{"formula": "Zn/Sn co-doped rocksalt GaN with 8.33% Zn and 8.33% Sn on the cation sites", "case": "0 GPa, Ga₄₀Zn₄Sn₄N₄₈ quasirandom supercell, single configuration", "xc": "r2SCAN+rVV10", "volume per cation site [Å³]": 19.27}
{"formula": "polar Pca2₁ ZrO₂ containing Zn on 3.12% of cation sites together with compensating O-site vacancies on 1.56% of O sites", "case": "film orientation (001), -2% biaxial strain, single quasi-random Zr₃₁ZnO₆₃ supercell, lowest unconstrained path located for switching 32 formula units", "xc": "r2SCAN+rVV10", "volume per cation site (at the transition state) [Å³]": 33.03, "theoretical band gap (at the transition state) [eV]": 3.96}
{"formula": "wurtzite Al₀.₇₅Sc₀.₂₅N:Zr with 6.25% cation-site substitution and 2.08% of cation sites vacant for charge compensation", "case": "film orientation (0001), -1% biaxial strain, single quasi-random Al₃₂Sc₁₂Zr₃N₄₈ supercell, lowest unconstrained path located for switching 48 formula units", "xc": "r2SCAN+rVV10", "volume per cation site (at the transition state) [Å³]": 22.77, "c/a ratio (at the transition state)": 1.542, "theoretical band gap (at the transition state) [eV]": 2.62}
{"formula": "Ce-doped polar orthorhombic ZrO₂ (Pca2₁) with Ce on 12.5% of cation sites", "case": "film orientation (001), 0% biaxial strain, single quasi-random Zr₂₈Ce₄O₆₄ supercell, lowest unconstrained path located for switching 32 formula units", "xc": "r2SCAN+rVV10", "volume per cation site (at the transition state) [Å³]": 34.88, "theoretical band gap (at the transition state) [eV]": 2.47}
{"formula": "tetragonal (P42/nmc) phase of ZrO₂ doped with Tb on 12.5% of cation sites, with 3.12% of the O sites vacant for charge compensation", "case": "0 GPa, Zr₂₈Tb₄O₆₂ quasirandom supercell, single configuration", "xc": "r2SCAN+rVV10", "volume per cation site [Å³]": 34.03}
{"formula": "layered hexagonal (held flat) Al0.75Sc0.25N with Si on 6.25% of the cation sites and compensating vacancies on 2.08% of the cation sites", "case": "clamped to the wurtzite phase's (0001) plane at +2% biaxial strain, one quasi-random Al32Sc12Si3N48 cell", "xc": "r2SCAN+rVV10", "volume per cation site [Å³]": 20.42, "c/a ratio": 1.340, "mean in-plane stress (positive if tensile) [GPa]": -13.8}
{"formula": "polar orthorhombic (Pca21) ZrO2 with Y on 12.5% of the cation sites and W on 6.25% of the cation sites", "case": "stress-free, one quasi-random Zr26Y4W2O64 cell, lowest unconstrained path found for polarization reversal in 32 formula units", "xc": "r2SCAN+rVV10", "volume per cation site (at the transition state) [Å³]": 34.85, "theoretical band gap (at the transition state) [eV]": 2.97}
{"formula": "polar orthorhombic (Pca21) Hf0.25Zr0.75O2 with Mg on 3.12% of the cation sites and compensating vacancies on 1.56% of the O sites", "case": "stress-free, one quasi-random Zr24Hf7MgO63 cell, uniform polarization reversal through the tetragonal structure", "xc": "r2SCAN+rVV10", "volume per cation site (at the transition state) [Å³]": 33.66, "theoretical band gap (at the transition state) [eV]": 4.40}
{"formula": "zinc blende AlN co-doped with 25% Mg and 25% Sn on the cation sites", "case": "0 GPa, Al₂₄Mg₁₂Sn₁₂N₄₈ quasirandom supercell, single configuration", "xc": "r2SCAN+rVV10", "volume per cation site [Å³]": 24.05}
{"formula": "polar Pca2₁ ZrO₂ containing La on 6.25% of cation sites together with compensating O-site vacancies on 1.56% of O sites", "case": "coherent with the (111) plane of the polar phase at -1% biaxial strain, in its own most stable orientation, one SQS supercell (Zr₃₀La₂O₆₃)", "xc": "r2SCAN+rVV10", "volume per cation site [Å³]": 34.22, "mean in-plane stress (positive if tensile) [GPa]": -3.4}
{"formula": "Al/Ta co-substituted Pca2₁ HfO₂ (Al on 6.25% of cation sites, Ta on 6.25% of cation sites)", "case": "film orientation (001), biaxial strain -2%, one Hf₂₈Al₂Ta₂O₆₄ SQS, switching path: uniform, polar ↔ spacer layer swap", "xc": "r2SCAN+rVV10", "volume per cation site (at the transition state) [Å³]": 31.80, "theoretical band gap (at the transition state) [eV]": 4.27}
{"formula": "Si/Ce co-substituted Pca2₁ HfO₂ (Si on 3.12% of cation sites, Ce on 3.12% of cation sites)", "case": "cell relaxed to zero stress, single Hf₃₀SiCeO₆₄ SQS, all units switched together via the tetragonal structure", "xc": "r2SCAN+rVV10", "remark": "the tetragonal structure is distorted", "volume per cation site (at the transition state) [Å³]": 33.51, "theoretical band gap (at the transition state) [eV]": 2.44}
{"formula": "polar Pca2₁ Hf₀.₅Zr₀.₅O₂ containing Ba on 6.25% of cation sites together with compensating O-site vacancies on 3.12% of O sites", "case": "coherent with the (111) plane of the polar phase at +2% biaxial strain, in its own most stable orientation, one SQS supercell (Hf₁₅Zr₁₅Ba₂O₆₂)", "xc": "r2SCAN+rVV10", "remark": "the best-oriented polar phase is strongly distorted", "volume per cation site [Å³]": 34.64, "mean polar displacement of the anions from their fluorite sites [Å]": 0.208, "mean in-plane stress (positive if tensile) [GPa]": 3.0}
{"formula": "La-doped antipolar orthorhombic Pbca Hf₀.₇₅Zr₀.₂₅O₂ with 6.25% La on the cation sites and 1.56% charge-compensating O vacancies on the O sites", "case": "0 GPa, Hf₂₃Zr₇La₂O₆₃ quasirandom supercell, single configuration", "xc": "r2SCAN+rVV10", "volume per cation site [Å³]": 33.73}
{"formula": "polar Pca2₁ ZrO₂ containing Tm on 6.25% of cation sites together with compensating O-site vacancies on 1.56% of O sites", "case": "stress-free boundary conditions, one quasirandom Zr₃₀Tm₂O₆₃ simulation cell, whole-cell polarization switching that swaps polar and spacer layers", "xc": "r2SCAN+rVV10", "remark": "4f levels left out", "volume per cation site (at the transition state) [Å³]": 34.20, "theoretical band gap (at the transition state) [eV]": 4.06}
{"formula": "Mg/Zr co-doped rocksalt Al₀.₇₅Sc₀.₂₅N with 2.08% Mg and 2.08% Zr on the cation sites", "case": "0 GPa, Al₃₄Sc₁₂ZrMgN₄₈ quasirandom supercell, single configuration", "xc": "r2SCAN+rVV10", "volume per cation site [Å³]": 18.41}